## ordered InP₀.₂₅As₀.₅Sb₀.₂₅ in Amm2, no. 38
PBEsol+D3 results
calculated HOMO-LUMO gap: 0.000 eV

## Zn₄RbAs₃ in P4/mmm, no. 123, neutral Rb vacancy (V_Rb), 32-atom cell
PBEsol+D3(BJ) results
calculated HOMO-LUMO gap: 0.000 eV

## Bi₄YLaLi₆ in P2/m, no. 10, Se-for-Bi substitution (Se_Bi) (next to 2 La, 7 Li and 1 Y), 1 in 8
DFT-PBE results
calculated HOMO-LUMO gap: 0.000 eV

## MoSSe, neutral Mo antisite on the Se site (Mo_Se) in a sheet, 36-atom cell
DFT-HSE06 results
calculated HOMO-LUMO gap: 1.372 eV
total spin moment per cell: 2 Bohr magnetons
highest spin magnetic moment among all atomic sites: 2.007 Bohr magnetons

## tetragonal TlInTe2 in I4/mcm, Hg substituting for Tl, 1 in 8
PBEsol0 results
calculated HOMO-LUMO gap: 0.629 eV
total spin moment per cell: 1 Bohr magnetons
highest spin magnetic moment among all atomic sites: 0.117 Bohr magnetons

## Ge₇Si₅ in P3m1, no. 156, P-for-Si substitution (P_Si) (site 5 of 5), 5% P
DFT (LDA) results
remark: doubtful: the moment doesn't fit the electron count, so bands are partly filled on this k-mesh
calculated HOMO-LUMO gap: 0.000 eV

## PdPtTe₄ in P2₁/c, no. 14, neutral Te antisite on the Pd site (Te_Pd), 24-atom cell
rev-vdW-DF2 results
calculated HOMO-LUMO gap: 0.000 eV

## ordered In₀.₅Ga₀.₅S in P-6m2, no. 187, neutral H interstitial defect (Hᵢ), 32-atom cell
DFT (LDA) results
calculated HOMO-LUMO gap: 0.000 eV

## NiRuSi₂ in P2₁, no. 4, under -2% of biaxial strain in the (001) plane
DFT-PBEsol results
calculated HOMO-LUMO gap: 0.000 eV

## Zr3Te2S in R32, neutral Te vacancy, 24-atom cell
B3LYP results
calculated HOMO-LUMO gap: 0.000 eV

## ordered Ba₀.₅Sr₀.₅AlAs in Pm, no. 6, neutral Al vacancy (V_Al) (site 1 of 2), 24-atom cell
PBE+D3 results
calculated HOMO-LUMO gap: 0.000 eV

## ordered W₀.₅Mo₀.₅SeTe in P3m1, no. 156, Bi-for-Se substitution (Bi_Se) (site 1 of 4), 1 in 16
optB86b-vdW results
remark: doubtful: the moment doesn't fit the electron count, so bands are partly filled on this k-mesh
calculated HOMO-LUMO gap: 0.000 eV